Formula & System & Theory & Remark & Result \\
\hline
one oxygen atom introduced into the amorphous Ta$_{4}$N structure & in one cell, at the highest saddle of the easiest endless path, with nearby atoms Ta 2.02, Ta 2.05, Ta 2.08, Ta 2.09 Å away, without zero-point energy & r2SCAN & not checked against measurements; a most stable site has a host atom moved to another place, and a lower one may have been missed; for H in metallic glasses such barriers are mostly above the measured ones; a learned potential made the glass & activation energy of diffusion 1.83 eV \\
H atom transfer from adsorbed CH$_{3}$O to the Si-terminated TaSi$_{2}$(10$\bar{1}$2) surface, leaving HCHO* & - & harmonic transition-state theory on optB88-vdW//rev-vdW-DF2 & the same calculation in rev-vdW-DF2 missed its lab check on barriers; the surface itself rearranges & log10 of the backward rate constant in s⁻¹ (300 °C, per site at unit coverages) 1.4 \\